{"compound": "trigonal In₂Ga₂PAs₃", "space_group": "P3m1, #156", "system": "+3.6% uniaxial strain along [0001]", "method": "vdW-DF3-opt2", "lowest optical phonon at the zone centre (negative if imaginary) [cm⁻¹]": 37.57}